DFT results

BaSr₂CoF₈ (space group P2/m, #10)
functional: r2SCAN+U
mean Bader basin volume (Ba): 23.3 Å³
mean Bader basin volume (Sr): 16.6 Å³
mean Bader basin volume (Co): 10.3 Å³
mean Bader basin volume (F): 15.0 Å³

Ba₂Zn₄GaAl₃ (space group P4̄m2, #115)
functional: DFT-r2SCAN
absorption of a small sphere in water (400 to 700 nm): 16 μm²/μm³
absorption of a small sphere in water (700 to 1350 nm): 6.9 μm²/μm³